{"compound": "theta-tantalum nitride", "system": "isolated Au impurity", "method": "r²SCAN", "enthalpy of solution of Au substituting for Ta [eV]": 4.46, "Ta-site substitutional solution enthalpy of Au at solute saturation [eV]": 4.46, "volume change per Au atom substituting for Ta [Å³]": 3.5}